Task: estimate the DFT-r2SCAN result for Al substituting for Ni at the coincidence interface of Pnma NiSi(010) with Ta-terminated WC-type TaN(0001) (substituting on the most compressed Ni site, one solute atom per 1.42 nm², matched at 5:19 surface cells, rotated by 7.4°, TaN strained by 3.5% and -3%) (remark: not checked against measurements; an idealized interface, with no sites tried inside the TaN).
Answer: impurity segregation energy with respect to a substitutional lattice site in bulk NiSi (negative if bound) -0.70 eV